Relaxed structures from a DFT study of Al on Zr's site near the interface of amorphous ZrO2 on amorphous Al2O3

They can include metastable forms and reference structures, such as a clean host or a free molecule. Learned potentials proposed many of the starting structures, and made any amorphous part.

A periodic cell (Al105O316Zr79, net moment 1 μB), relaxed in HSE06:
500
Lattice="11 11 0 -11 11 0 0 0 23.5601" pbc="T T T"
O 0.694 4.495 0.144
Al 3.272 7.126 0.085
Al 3.274 18.125 0.087
Zr 0.015 6.542 0.162
O 0.696 15.501 0.161
Zr 0.01 17.546 0.174
Zr 1.096 9.456 0.389
Zr -6.396 13.229 0.434
Zr 4.618 13.235 0.425
Zr 1.085 20.453 0.404
O -1.406 3.065 0.52
O -3.894 7.235 0.512
O 7.108 7.255 0.509
O -1.409 14.076 0.533
O 3.715 5.4 0.555
O -8.717 11.135 0.594
O 2.276 11.145 0.577
O 3.731 16.401 0.552
Zr -2.896 12.791 0.815
Zr 8.107 12.764 0.816
Zr -6.55 9.965 1.044
Zr 4.481 9.975 1.048
O -0.917 8.255 1.062
Zr -2.956 8.877 1.05
Zr 8.028 8.92 1.056
O -0.915 19.272 1.058
O 1.644 7.544 1.261
O 1.65 18.543 1.277
O 4.364 7.747 1.431
O -6.643 7.753 1.431
O -2.456 10.935 1.424
O 8.585 10.926 1.408
O -3.588 4.971 1.608
O -3.604 15.987 1.623
O 0.841 1.931 1.675
O -4.709 9.778 1.722
O 0.849 12.948 1.686
O 6.304 9.807 1.754
Zr -5.673 5.76 1.903
Zr 5.305 5.765 1.909
O -6.668 12.056 2.006
O 4.323 12.055 1.984
O 4.986 14.644 2.013
O -6.024 14.657 2.009
O -0.773 5.839 2.106
O -0.778 16.844 2.116
Zr -0.031 3.79 2.154
Zr -0.007 14.815 2.183
O 0.752 9.78 2.383
O 0.739 20.793 2.395
O -4.05 12.629 2.604
O 6.93 12.577 2.566
O -7.694 9.843 2.704
O 3.31 9.852 2.677
Zr -8.927 11.585 2.769
Zr 2.073 11.573 2.758
O 1.559 4.266 3.122
Zr -0.337 8 3.065
O -2.516 8.927 3.107
O 8.474 8.914 3.105
O 1.575 15.316 3.136
Zr -0.397 19.045 3.068
Zr 2.97 7.918 3.244
Zr 2.945 18.902 3.241
Zr -2.734 5.328 3.412
O 3.896 6.122 3.383
O -4.366 6.674 3.385
O 6.604 6.667 3.418
Zr -3.609 10.763 3.352
Zr -2.75 16.312 3.431
O 3.901 17.11 3.365
Zr 7.421 10.767 3.481
O -1.525 3.596 3.569
Zr -5.859 13.405 3.611
Zr 5.186 13.352 3.588
O -1.541 14.576 3.58
O 1.28 6.998 3.886
O 1.213 18.098 3.94
O -7.742 12.621 4.113
O 3.293 12.565 4.112
O 9.08 11.751 4.154
O 6.951 14.905 4.221
O -2.023 11.646 4.29
O -4.066 14.915 4.281
O -1.593 6.933 4.383
O 6.028 9.545 4.442
O -1.637 17.924 4.385
O -4.87 9.605 4.492
O -10.014 11.714 4.475
O 0.979 11.689 4.457
Zr 2.586 4.996 4.61
Zr 2.702 15.945 4.633
O 4.437 14.882 4.712
O -6.639 14.95 4.683
Zr -3.516 7.942 4.877
Zr 7.452 7.94 4.858
O -0.03 8.915 4.945
Zr -2.662 13.469 5.032
Zr 8.359 13.488 5.022
O -0.167 19.948 4.972
O -7.524 8.35 5.124
O 3.434 8.438 5.118
O 6.512 12.409 5.109
O -4.598 12.527 5.183
Zr -0.586 10.77 5.532
Zr 10.371 10.836 5.508
O 8.385 9.735 5.57
O 1.818 3.387 5.733
O -3.443 5.968 5.694
O -2.401 9.478 5.731
O 1.851 14.372 5.679
O -3.471 16.948 5.707
Zr -8.69 12.377 5.981
Zr 2.324 12.373 5.955
Zr 5.869 15.741 5.991
Zr -5.269 15.846 5.984
Zr -0.109 7.148 6.115
Zr 4.775 9.45 6.135
Zr -0.041 18.143 6.052
O 1.604 5.946 6.208
Zr -6.223 9.405 6.162
O -6.88 11.352 6.189
O -0.883 12.89 6.247
O 1.661 16.907 6.161
O -1 1.906 6.295
O -0.758 5.167 6.33
O 4.143 11.421 6.312
O -0.722 16.17 6.343
O 4.157 5.996 6.461
O 4.205 16.897 6.465
O 6.507 8.308 6.634
O -3.254 3.477 6.694
O -4.488 8.305 6.654
O 1.285 10.835 6.772
O -9.769 10.884 6.791
O -2.996 14.373 6.79
O -6.106 14.299 7.143
O 4.94 14.273 7.212
Zr 0.77 4.111 7.306
Zr -5.296 12.383 7.287
Zr 0.822 15.129 7.253
O 1.137 19.076 7.424
Zr -2.459 5.231 7.543
O 1.098 8.114 7.493
Zr 7.807 9.712 7.543
O 9.857 10.413 7.5
O -3.234 11.788 7.505
Zr 5.738 12.412 7.49
Zr -2.469 16.265 7.484
Zr -3.194 9.696 7.573
O -1.084 10.495 7.593
O -1.608 18.321 7.61
Zr 2.855 6.931 7.729
O -1.57 7.286 7.69
O 7.754 11.817 7.692
Zr 2.927 17.914 7.666
O 5.818 10.342 7.92
O -5.184 10.372 7.903
O 1.653 13.297 7.926
O -4.536 16.248 7.925
O -4.52 5.315 7.962
O -7.187 8.732 7.968
O 3.77 8.745 7.973
O 1.619 2.316 8.058
Zr -1.52 12.688 8.136
Zr -1.464 1.585 8.291
O -0.972 3.724 8.438
Zr 0.716 9.914 8.464
O -0.842 14.696 8.505
Zr 0.69 20.86 8.455
O 1.593 5.449 8.58
O 1.627 16.464 8.556
O -7.034 12 8.684
O 4.045 12.014 8.92
O -4.818 13.352 9.041
Zr -5.797 15.165 9.041
Zr 5.19 15.255 9.041
O 6.199 13.432 9.248
Al -8.259 13.034 9.425
O -0.246 0.503 9.549
O 4.196 6.039 9.479
O -2.642 9.307 9.492
O 8.344 9.251 9.459
Zr 4.321 10.05 9.537
O -0.119 11.817 9.521
O -2.37 16.568 9.512
O 4.165 17.08 9.467
O -2.384 5.595 9.568
Zr -6.727 10.165 9.559
O 3.324 3.671 9.749
O -8.836 10.18 9.749
O 3.309 14.642 9.736
O 2.181 10.488 9.787
Zr 2.319 12.808 9.785
Zr -1.536 7.455 9.939
Zr -1.569 18.458 9.888
O -2.337 13.296 10.045
O 0.049 19.611 10.021
O -2.054 2.226 10.136
O 0.066 8.75 10.066
O 5.779 8.528 10.185
O -5.257 8.615 10.182
O 2.327 7.381 10.264
O 2.352 18.38 10.361
Zr 2.231 5.302 10.502
Zr 2.272 16.314 10.482
Zr -1.287 15.148 10.602
O 0.809 3.885 10.727
Zr -1.374 4.091 10.653
O 5.825 10.969 10.699
O -5.124 11.155 10.662
O 0.933 14.76 10.682
Zr -4.181 12.932 10.882
O -5.103 14.888 10.978
Zr -6.553 7.344 11.121
Zr 4.513 7.283 11.084
O -7.914 12.367 11.105
Zr 5.644 12.911 11.129
O 5.644 15.065 11.08
O -0.428 17.051 11.115
O -0.436 6.168 11.155
Zr -3.795 9.617 11.162
Zr 7.294 9.639 11.187
O 3.647 9.13 11.422
Zr -0.837 0.863 11.461
O -7.317 9.18 11.489
Zr -0.729 11.778 11.459
O 3.726 12.654 11.48
Zr 1.559 19.988 11.517
O -2.587 7.908 11.585
Zr 1.578 8.912 11.561
O -2.572 18.863 11.581
O 1.314 12.424 11.743
O 1.135 1.447 11.925
O 8.196 11.353 11.941
O -2.793 11.462 11.862
O -0.813 13.685 12.12
O -2.682 15.444 12.139
O -2.744 4.533 12.172
O 3.284 5.928 12.214
O 6.19 6.512 12.174
O -4.833 6.623 12.206
O 3.3 16.901 12.224
O -0.855 2.782 12.264
Al -4.468 4.891 12.291
O -0.029 10.104 12.332
Al -4.41 15.789 12.275
O -0.072 21.084 12.281
Al 0.865 3.22 12.383
Al 0.883 14.165 12.375
Al -0.227 6.318 12.909
Al -8.325 12.227 12.873
Al 2.754 12.222 12.923
O -4.413 13.177 12.919
Al -0.214 17.282 12.878
O 1.169 7.473 13.017
O 6.472 13.127 12.954
O 1.158 18.429 13.004
Al -3.441 7.398 13.123
O 6.945 9.096 13.149
Al -3.449 18.348 13.105
O -4.018 9.164 13.151
O 0.65 4.817 13.276
O 0.612 15.744 13.251
O -8.905 10.47 13.403
O 2.123 10.483 13.425
O 2.263 2.958 13.506
Al 8.112 12.364 13.524
Al -2.841 12.375 13.585
O 2.193 13.881 13.564
O -1.899 6.392 13.721
O -6.76 11.69 13.654
O -1.891 17.337 13.686
Al 2.79 6.594 13.823
O 4.254 11.652 13.839
Al 2.749 17.61 13.806
O -1.155 11.754 13.856
O 9.81 11.763 13.853
Al -10.687 10.691 14.032
O -4.337 15.64 14.043
Al -2.594 4.586 14.133
O -4.38 4.671 14.05
O -7.432 8.208 14.122
O 3.584 8.198 14.135
Al 0.347 10.677 14.103
Al -2.55 15.588 14.148
Al -5.385 12.572 14.27
Al 3.596 10.022 14.445
Al -7.406 10.054 14.373
Al 5.63 12.541 14.422
O -2.356 2.852 14.461
O -2.269 13.86 14.457
O 4.414 5.88 14.66
O -3.994 11.492 14.691
O 7.033 11.469 14.713
O 4.387 16.893 14.676
Al 1.524 4.1 14.844
Al -4.145 9.715 14.835
Al 6.863 9.697 14.823
O 6.793 7.332 14.898
O -4.226 7.378 14.896
Al 1.521 15.073 14.863
O 0.855 1.226 15.059
Al -0.783 2.136 15.089
O 0.856 12.185 15.13
Al -0.745 13.124 15.144
Al 4.933 7.549 15.193
Al -6.093 7.563 15.18
O 1.953 16.818 15.248
O 1.976 5.841 15.261
Al -5.576 15.618 15.288
Al 5.404 15.643 15.31
O -5.823 9.534 15.408
O 5.197 9.503 15.438
O -0.181 9.635 15.419
O -0.184 20.666 15.394
O -0.167 3.832 15.518
O -5.772 13.811 15.507
O 5.227 13.847 15.554
O -0.144 14.817 15.56
O -2.773 9.196 15.823
O 8.232 9.187 15.82
O -7.88 10.875 15.896
O -2.575 5.227 15.97
O 3.064 10.783 15.967
O -2.555 16.216 15.975
Al -2.794 7.315 16.073
Al -2.789 18.322 16.082
O 2.396 3.207 16.164
Al 2.205 12.328 16.248
Al -8.814 12.365 16.201
O 2.405 14.177 16.181
O -1.023 7.088 16.401
O -1.016 18.092 16.384
Al 9.326 10.431 16.531
O -1.393 12.209 16.507
O 9.622 12.23 16.495
Al -0.768 5.189 16.62
Al -1.686 10.412 16.568
Al -0.757 16.194 16.635
Al 0.053 8.455 16.711
Al 0.055 19.472 16.675
O -6.676 7.38 16.843
O 4.343 7.375 16.853
Al 2.244 6.245 17.003
O -5.151 15.876 17.044
Al 2.246 17.246 16.991
Al -6.65 10.333 17.149
O 5.841 15.891 17.067
Al 4.353 10.316 17.185
Al -5.507 13.421 17.292
Al 5.493 13.441 17.324
O 1.622 18.921 17.328
O 1.625 7.918 17.356
O 5.272 11.769 17.405
Al -3.37 4.675 17.508
O 0.704 5.502 17.549
O -5.705 11.752 17.497
O -3.761 13.851 17.503
O 7.239 13.863 17.533
Al -3.362 15.655 17.5
O 0.707 16.513 17.563
O -3.649 7.156 17.663
Al 8.493 12.661 17.745
O -3.641 18.157 17.671
O -0.653 9.7 17.835
O -2.991 10.969 17.821
O 8.019 10.979 17.81
Al -2.522 12.649 17.755
O -0.653 20.708 17.808
O -8.548 12.547 17.916
Al 2.522 3.386 17.963
Al -5.389 7.631 17.992
Al 5.623 7.639 18.005
O 2.458 12.539 17.956
Al 2.519 14.382 17.977
O -1.436 4.381 18.118
O 3.178 5.182 18.078
O -1.431 15.373 18.125
O 3.177 16.177 18.068
O -5.47 9.355 18.167
O 5.553 9.367 18.201
O -8.039 10.073 18.352
O 2.979 10.07 18.406
Al 4.892 4.982 18.622
O -6.607 14.171 18.565
O 4.386 14.169 18.593
Al 4.883 15.987 18.637
Al 2.13 8.658 18.891
Al -4.144 10.246 18.894
Al 6.914 10.223 18.91
Al 2.128 19.658 18.867
O 1.148 3.539 19.141
Al 0.129 5.036 19.225
O 1.145 14.544 19.151
Al 0.123 16.046 19.237
O -3.413 16.102 19.242
O -1.902 2.059 19.321
O -3.409 5.118 19.252
O -1.919 13.054 19.326
O -5.703 6.591 19.354
O 5.306 6.583 19.353
Al -0.324 10.376 19.442
Al -8.336 11.502 19.417
Al -0.322 21.374 19.419
Al -3.015 6.958 19.455
Al 2.659 11.501 19.461
Al -3.002 17.937 19.456
O -1.287 6.86 19.675
O -3.379 8.844 19.691
O 7.666 8.825 19.704
O -10.158 11.627 19.737
O -1.273 17.822 19.676
Al -2.216 3.837 19.776
O 0.834 11.633 19.763
Al -2.216 14.83 19.784
O 0.662 19.973 19.829
O 0.67 8.982 19.852
O 1.105 6.229 20.175
O 3.031 7.911 20.179
O 1.109 17.225 20.189
O 3.022 18.917 20.168
O -4.338 11.415 20.289
O 6.678 11.411 20.277
Al 0.981 2.298 20.391
O -8.265 12.992 20.448
Al 0.975 13.309 20.408
O 2.726 12.996 20.482
O -5.687 15.432 20.451
O 5.311 15.439 20.454
Al -0.006 7.543 20.608
O -1.578 10.788 20.582
O 9.434 10.79 20.571
Al -7.049 14.213 20.577
Al 3.949 14.215 20.587
Al -0.002 18.542 20.608
O -0.771 4.224 20.743
O -7.286 10.62 20.741
Al -2.78 12.273 20.722
Al 8.235 12.277 20.714
O 3.721 10.624 20.77
O -0.773 15.214 20.755
Al 2.673 6.3 21.014
Al 2.674 17.305 21.021
O -3.204 14.036 21.062
O 7.802 14.036 21.052
Al -5.306 6.08 21.178
Al 5.694 6.073 21.178
O -3.764 6.962 21.173
O -3.757 17.943 21.17
O 2.954 4.515 21.352
Al -3.79 8.698 21.399
Al 7.227 8.677 21.408
Al -7.071 8.873 21.389
Al 3.941 8.869 21.397
Al -5.773 11.277 21.446
Al 5.248 11.273 21.446
O 2.956 15.521 21.358
O -5.972 13.224 21.608
O 5.038 13.222 21.6
O -5.376 9.362 21.704
O 5.642 9.353 21.695
O -6.707 6.947 21.938
O 4.299 6.941 21.943
Al -4.658 14.457 21.856
Al 6.35 14.457 21.851
O 0.425 2.395 22.099
O 0.421 13.401 22.117
O 0.038 8.043 22.314
Al -1.515 10.627 22.331
Al 9.496 10.626 22.322
O 0.043 19.043 22.315
O -2.577 12.01 22.498
O 8.43 12.007 22.487
Al -0.687 3.834 22.555
O -4.64 5.066 22.593
O -2.639 9.291 22.598
O 8.376 9.29 22.593
Al -0.689 14.841 22.571
O -4.643 16.065 22.601
O 1.926 6.337 22.666
O 1.926 17.338 22.677
O -1.614 5.478 22.959
O -1.617 16.484 22.971
Al 2.461 4.535 23.118
O -7.913 8.92 23.057
O 3.098 8.919 23.058
O 0.011 10.933 23.098
Al 2.465 15.54 23.126
O 0.031 21.936 23.081
O -5.967 11.342 23.227
O 5.064 11.343 23.224
O 2.736 2.763 23.449
Al 1.234 1.52 23.504
Al -3.279 5.68 23.537
Al 1.241 12.538 23.515
O -4.458 13.688 23.517
O 6.554 13.689 23.509
O 2.743 13.772 23.453
Al -3.287 16.696 23.546

A periodic cell (Al105O316Zr79, charge -1), relaxed in HSE06:
500
Lattice="11 11 0 -11 11 0 0 0 23.5601" pbc="T T T"
O 0.696 4.495 0.148
Al 3.27 7.124 0.086
Al 3.266 18.132 0.095
Zr 0.013 6.542 0.166
O 0.696 15.504 0.161
Zr 0.007 17.552 0.171
Zr 1.095 9.456 0.394
Zr -6.396 13.227 0.439
Zr 4.621 13.233 0.425
Zr 1.084 20.462 0.425
O -1.4 3.063 0.519
O -3.893 7.239 0.514
O 7.119 7.263 0.497
O -1.41 14.074 0.537
O 3.712 5.397 0.555
O -8.716 11.138 0.609
O 2.274 11.145 0.576
O 3.728 16.407 0.553
Zr -2.898 12.786 0.819
Zr 8.112 12.762 0.817
O -0.918 8.257 1.065
Zr -2.96 8.887 1.059
Zr 8.031 8.927 1.055
Zr -6.556 9.967 1.055
Zr 4.484 9.972 1.05
O -0.912 19.279 1.058
O 1.648 7.54 1.26
O 1.649 18.547 1.273
O 4.364 7.742 1.432
O -6.644 7.758 1.436
O -2.451 10.934 1.419
O 8.596 10.927 1.399
O -3.59 4.973 1.611
O -3.612 15.993 1.624
O 0.847 1.937 1.687
O -4.712 9.787 1.73
O 0.854 12.952 1.688
O 6.307 9.811 1.755
Zr -5.675 5.764 1.906
Zr 5.289 5.759 1.924
O -6.68 12.059 2.015
O 4.324 12.052 1.982
O 4.986 14.641 2.01
O -6.028 14.655 2.009
O -0.77 5.843 2.106
O -0.779 16.846 2.112
Zr -0.033 3.794 2.162
Zr -0.002 14.823 2.185
O 0.753 9.775 2.387
O 0.731 20.8 2.408
O -4.066 12.618 2.587
O 6.931 12.572 2.556
O -7.701 9.845 2.716
O 3.306 9.849 2.671
Zr -8.914 11.603 2.798
Zr 2.075 11.573 2.76
Zr -0.352 8.002 3.073
O -2.517 8.929 3.112
O 8.469 8.912 3.104
O 1.574 15.319 3.148
Zr -0.401 19.051 3.072
O 1.542 4.262 3.156
Zr 2.953 7.915 3.246
Zr 2.948 18.904 3.262
Zr -2.745 5.328 3.424
O 3.874 6.12 3.386
O -4.371 6.674 3.385
O 6.59 6.659 3.428
Zr -3.623 10.762 3.381
Zr -2.754 16.31 3.431
O 3.899 17.104 3.365
Zr 7.421 10.768 3.497
O -1.529 3.596 3.568
Zr 5.192 13.347 3.584
Zr -5.859 13.403 3.616
O -1.536 14.581 3.579
O 1.263 7.002 3.899
O 1.206 18.107 3.94
O 9.093 11.751 4.145
O 3.296 12.558 4.112
O -7.742 12.656 4.129
O 6.945 14.895 4.217
O -2.011 11.654 4.273
O -4.056 14.91 4.288
O -1.6 6.929 4.387
O 6.02 9.537 4.441
O -1.645 17.921 4.381
O -4.869 9.575 4.494
O -9.982 11.709 4.512
O 0.982 11.684 4.457
Zr 2.587 4.982 4.638
Zr 2.711 15.943 4.646
O 4.44 14.871 4.713
O -6.624 14.968 4.672
Zr -3.523 7.946 4.886
Zr 7.447 7.94 4.858
O -0.046 8.913 4.955
Zr -2.646 13.47 5.033
Zr 8.363 13.483 5.023
O -0.181 19.948 4.977
O -7.529 8.322 5.138
O 3.425 8.446 5.11
O 6.525 12.388 5.085
O -4.568 12.502 5.152
Zr -0.593 10.769 5.533
Zr 10.384 10.845 5.51
O 8.367 9.747 5.559
O -3.449 5.959 5.686
O -2.422 9.504 5.726
O 1.861 14.367 5.688
O -3.473 16.948 5.714
O 1.856 3.368 5.779
Zr 2.323 12.367 5.957
Zr 5.868 15.732 5.994
Zr -5.274 15.863 5.986
Zr -0.105 7.131 6.116
Zr 4.768 9.442 6.139
O -6.83 11.311 6.085
Zr -8.641 12.354 6.053
Zr -0.047 18.138 6.053
O 1.606 5.936 6.229
Zr -6.237 9.371 6.222
O -0.876 12.886 6.243
O 1.657 16.903 6.158
O -1.009 1.902 6.298
O -0.756 5.15 6.325
O 4.142 11.415 6.314
O -0.723 16.167 6.348
O 4.148 5.997 6.474
O 4.202 16.886 6.462
O 6.502 8.303 6.633
O -3.267 3.471 6.687
O -4.477 8.297 6.676
O 1.282 10.828 6.771
O -9.761 10.879 6.815
O -2.974 14.361 6.802
O -6.102 14.292 7.112
O 4.939 14.265 7.218
Zr 0.766 4.083 7.333
Zr -5.31 12.36 7.254
Zr 0.827 15.134 7.259
O 1.116 19.065 7.427
Zr -2.456 5.223 7.542
O 1.091 8.107 7.504
Zr 7.805 9.712 7.54
O 9.849 10.406 7.486
O -3.241 11.803 7.506
Zr 5.731 12.406 7.511
Zr -2.473 16.263 7.488
Zr -3.209 9.711 7.579
O -1.092 10.498 7.592
O -1.627 18.321 7.605
O -1.563 7.268 7.682
O 7.745 11.814 7.701
Zr 2.926 17.929 7.67
Zr 2.837 6.917 7.765
O 5.812 10.334 7.923
O -5.189 10.383 7.917
O 1.648 13.289 7.931
O -4.541 16.224 7.93
O -4.52 5.31 7.96
O -7.217 8.727 7.973
O 3.765 8.733 7.979
O 1.575 2.315 8.119
Zr -1.531 12.704 8.132
Zr -1.466 1.578 8.303
O -0.998 3.724 8.438
Zr 0.704 9.915 8.463
O -7.138 11.987 8.469
O -0.828 14.7 8.509
Zr 0.671 20.844 8.47
O 1.585 5.422 8.604
O 1.619 16.469 8.561
O 4.043 12.009 8.92
Zr -5.83 15.143 9.028
Zr 5.188 15.26 9.046
O -4.915 13.305 9.052
O 6.195 13.432 9.258
O 4.181 6.016 9.469
O -2.646 9.287 9.484
O 8.328 9.251 9.459
Zr 4.315 10.041 9.54
O -0.149 11.814 9.527
Al -8.233 12.978 9.463
O -2.377 16.564 9.511
O 4.162 17.084 9.465
O -0.283 0.475 9.553
O -2.398 5.599 9.566
Zr -6.776 10.347 9.713
O 3.308 14.641 9.724
O 3.305 3.639 9.799
O -8.888 10.154 9.777
O 2.173 10.489 9.784
Zr 2.325 12.813 9.786
Zr -1.54 7.442 9.935
Zr -1.593 18.457 9.893
O -2.379 13.345 10.008
O 0.025 19.589 10.025
O -2.07 2.223 10.135
O 0.06 8.752 10.069
O 5.771 8.527 10.189
O -5.297 8.679 10.213
O 2.314 7.356 10.252
O 2.346 18.381 10.372
Zr 2.203 5.264 10.533
Zr 2.281 16.32 10.483
Zr -1.286 15.15 10.601
O 0.774 3.858 10.733
Zr -1.396 4.083 10.664
O 5.807 10.966 10.705
O -5.062 11.166 10.662
O 0.94 14.766 10.691
O -7.623 12.136 10.943
Zr -4.188 12.961 10.877
O -5.086 14.92 10.95
Zr 4.508 7.265 11.066
Zr -6.576 7.384 11.107
Zr 5.657 12.911 11.142
O 5.63 15.065 11.085
O -0.448 17.05 11.125
O -0.434 6.163 11.154
Zr -3.784 9.617 11.159
Zr 7.292 9.653 11.196
O 3.632 9.111 11.412
Zr -0.828 0.869 11.48
O -7.354 9.196 11.535
Zr -0.718 11.755 11.469
O 3.732 12.665 11.484
Zr 1.523 19.989 11.543
O -2.588 7.896 11.58
Zr 1.571 8.889 11.552
O -2.589 18.869 11.586
O 1.319 12.422 11.744
O -2.776 11.479 11.857
O 1.06 1.411 11.983
O 8.168 11.366 11.953
O -0.819 13.672 12.099
O -2.68 15.446 12.146
O -2.777 4.562 12.174
O 3.286 5.937 12.216
O 6.182 6.517 12.177
O -4.855 6.643 12.205
O 3.298 16.903 12.227
O -0.919 2.815 12.274
Al -4.5 4.911 12.296
O -0.022 10.09 12.348
Al -4.407 15.798 12.27
O -0.117 21.057 12.293
Al 0.831 3.163 12.39
Al 0.874 14.161 12.376
Al -8.271 12.172 12.625
Al -0.226 6.304 12.91
Al 2.758 12.225 12.924
O -4.414 13.19 12.913
Al -0.227 17.275 12.885
O 1.169 7.463 13.017
O 6.467 13.148 12.969
O 1.148 18.412 13.017
Al -3.445 7.397 13.119
Al -3.462 18.356 13.11
O 6.931 9.103 13.155
O -4 9.167 13.151
O 0.655 4.801 13.261
O 0.584 15.729 13.264
O 2.303 2.952 13.424
O -8.916 10.444 13.354
O 2.127 10.493 13.437
Al 8.11 12.381 13.529
O -6.757 11.661 13.601
Al -2.84 12.382 13.577
O 2.185 13.879 13.567
O -1.897 6.393 13.725
O -1.902 17.344 13.692
Al 2.794 6.599 13.823
O 4.258 11.657 13.841
Al 2.747 17.61 13.808
O -1.149 11.756 13.86
O 9.795 11.774 13.863
Al -10.675 10.727 14.012
O -4.339 15.644 14.039
Al -2.608 4.591 14.123
O -4.396 4.68 14.056
O -7.439 8.207 14.13
O 3.583 8.205 14.146
Al 0.353 10.677 14.113
Al -2.553 15.59 14.144
Al -5.406 12.56 14.239
Al -7.419 10.062 14.332
Al 5.629 12.551 14.43
O -2.369 2.864 14.481
Al 3.599 10.029 14.452
O -2.264 13.863 14.454
O 4.415 5.884 14.661
O -3.999 11.496 14.676
O 7.03 11.481 14.722
O 4.379 16.895 14.685
Al 1.547 4.084 14.798
Al -4.144 9.721 14.832
Al 6.863 9.71 14.826
O 6.791 7.335 14.901
O -4.227 7.376 14.894
Al 1.514 15.07 14.867
O 0.842 1.243 15.061
Al -0.785 2.147 15.093
O 0.854 12.184 15.144
O 1.975 5.836 15.249
Al -6.097 7.57 15.18
Al 4.935 7.552 15.194
Al -0.746 13.123 15.15
O 1.947 16.813 15.248
Al -5.582 15.611 15.278
Al 5.396 15.647 15.319
O -5.819 9.532 15.406
O 5.2 9.511 15.447
O -0.18 9.635 15.426
O -0.175 20.688 15.384
O -0.151 3.837 15.507
O -5.773 13.801 15.491
O 5.221 13.85 15.568
O -0.144 14.81 15.576
O -2.774 9.197 15.823
O 8.236 9.193 15.814
O -7.874 10.876 15.866
O -2.578 5.231 15.971
O 3.071 10.792 15.974
O -2.552 16.217 15.975
O 2.418 3.213 16.133
Al -2.795 7.312 16.068
Al -2.785 18.327 16.078
Al -8.799 12.372 16.159
O 2.406 14.179 16.185
Al 2.207 12.332 16.255
O -1.023 7.088 16.4
O -1.011 18.098 16.377
Al 9.338 10.441 16.514
O -1.398 12.205 16.509
O 9.62 12.24 16.5
Al -0.763 5.184 16.609
Al -1.688 10.408 16.571
Al -0.758 16.195 16.637
Al 0.052 8.453 16.715
Al 0.061 19.483 16.657
O -6.677 7.381 16.845
O 4.347 7.38 16.853
Al 2.239 6.24 16.991
O -5.151 15.873 17.034
Al 2.243 17.246 16.988
Al -6.647 10.325 17.12
O 5.84 15.894 17.074
Al 4.358 10.316 17.19
Al -5.51 13.413 17.276
Al 5.492 13.442 17.335
O 1.621 18.922 17.321
O 1.626 7.915 17.353
O 5.273 11.771 17.427
Al -3.368 4.679 17.51
O 0.703 5.503 17.545
O -5.707 11.746 17.49
O -3.763 13.848 17.497
O 7.237 13.866 17.543
Al -3.365 15.651 17.494
O 0.705 16.514 17.567
O -3.648 7.157 17.663
Al 8.49 12.661 17.747
O -3.637 18.162 17.668
O -0.655 9.698 17.839
O -2.994 10.966 17.823
O 8.021 10.978 17.808
Al -2.527 12.645 17.755
O -0.65 20.711 17.799
Al 2.523 3.382 17.94
O -8.546 12.548 17.885
Al -5.388 7.631 17.991
Al 5.626 7.639 18.004
O 2.457 12.542 17.962
Al 2.516 14.386 17.98
O -1.433 4.382 18.115
O 3.178 5.178 18.063
O -1.431 15.371 18.127
O 3.176 16.18 18.068
O -5.473 9.354 18.162
O 5.556 9.366 18.208
O -8.038 10.073 18.333
O 2.978 10.069 18.407
Al 4.891 4.979 18.609
O -6.605 14.17 18.551
O 4.382 14.173 18.599
Al 4.88 15.991 18.64
Al 2.132 8.655 18.889
Al -4.154 10.247 18.892
Al 6.92 10.223 18.91
Al 2.129 19.661 18.859
O 1.153 3.535 19.13
Al 0.135 5.031 19.218
O 1.144 14.545 19.156
Al 0.119 16.048 19.24
O -3.416 16.101 19.235
O -1.899 2.061 19.322
O -3.405 5.121 19.254
O 5.304 6.579 19.347
O -1.922 13.052 19.325
O -5.703 6.593 19.356
Al -0.323 10.374 19.446
Al -8.333 11.506 19.391
Al -0.32 21.376 19.409
Al -3.016 6.962 19.456
Al 2.66 11.5 19.464
Al -2.999 17.936 19.451
O -1.29 6.868 19.678
O -3.386 8.847 19.692
O 7.675 8.826 19.703
O -10.154 11.629 19.722
O -1.27 17.814 19.671
Al -2.212 3.838 19.774
O 0.834 11.632 19.767
Al -2.219 14.829 19.782
O 0.662 19.973 19.821
O 0.674 8.981 19.853
O 1.106 6.227 20.171
O 3.032 7.91 20.178
O 1.109 17.225 20.19
O 3.02 18.92 20.165
O -4.342 11.416 20.288
O 6.683 11.41 20.28
Al 0.986 2.296 20.384
O -8.26 12.991 20.429
Al 0.975 13.31 20.412
O -5.69 15.429 20.444
O 2.725 12.996 20.487
O 5.312 15.442 20.457
Al -0.005 7.542 20.61
O -1.578 10.786 20.585
O 9.443 10.793 20.568
Al -7.048 14.212 20.568
Al 3.95 14.216 20.589
Al -0.002 18.543 20.603
O -0.765 4.223 20.741
O -7.288 10.62 20.73
Al -2.783 12.272 20.721
Al 8.239 12.279 20.713
O 3.723 10.623 20.77
O -0.778 15.211 20.758
Al 2.674 6.298 21.013
Al 2.674 17.309 21.022
O -3.21 14.034 21.056
O 7.804 14.039 21.05
Al -5.307 6.083 21.181
Al 5.695 6.07 21.171
O -3.766 6.964 21.174
O -3.757 17.942 21.161
O 2.952 4.511 21.349
Al -3.793 8.701 21.401
Al 7.232 8.675 21.407
Al -7.076 8.877 21.389
Al 3.943 8.867 21.397
Al -5.78 11.278 21.446
Al 5.251 11.271 21.445
O 2.957 15.523 21.359
O -5.977 13.223 21.607
O 5.041 13.222 21.598
O -5.379 9.365 21.703
O 5.645 9.35 21.69
O 4.3 6.936 21.939
O -6.71 6.951 21.938
Al -4.66 14.454 21.856
Al 6.353 14.458 21.851
O 0.435 2.396 22.097
O 0.421 13.402 22.121
O 0.039 8.042 22.316
Al -1.519 10.628 22.335
Al 9.502 10.627 22.32
O 0.031 19.04 22.308
O -2.58 12.012 22.497
O 8.439 12.01 22.484
Al -0.683 3.833 22.556
O -4.639 5.067 22.596
O -2.643 9.293 22.601
O 8.378 9.295 22.589
Al -0.692 14.841 22.576
O -4.64 16.064 22.594
O 1.926 6.335 22.663
O 1.925 17.342 22.676
O -1.613 5.476 22.96
O -1.62 16.481 22.973
Al 2.46 4.533 23.116
O -7.913 8.925 23.06
O 3.1 8.916 23.058
O 0.01 10.931 23.1
Al 2.465 15.544 23.127
O 0.036 21.94 23.083
O -5.976 11.34 23.229
O 5.065 11.339 23.222
Al 1.236 1.521 23.514
O 2.738 2.763 23.45
Al -3.279 5.683 23.542
Al 1.243 12.541 23.518
O -4.461 13.687 23.515
O 6.557 13.687 23.505
O 2.746 13.775 23.453
Al -3.291 16.696 23.547
